First-principles data

* interstitial O near the interface of Al2O3 on Ga-terminated GaAs(001), 2.4 Å into the GaAs from interface 2, the lower cation-terminated (001) face of GaAs against Al2O3, bonded to 1 As + 1 Ga at charge 0, bonded to 4 Ga at charge -2: TASK (remark: one site in one model; its depth differs with its charge; the same calculation in HSE06 missed its lab check) disproportionation energy U_eff for 2 D^q → D^(q+1) + D^(q−1), q = -1 -2.86 eV